Computed values

Compound	Method	Remark	Computed lower sheet's gap [eV]	Computed upper sheet's gap [eV]
bilayer with platinum ditelluride on top of hafnium diselenide	HSE06 with r²SCAN's spin-orbit shift	unreliable, as it has next to no gap	1.132	0.646
bilayer with tin diselenide on top of HfSeS	HSE06 with r²SCAN's spin-orbit shift	-	1.411	1.452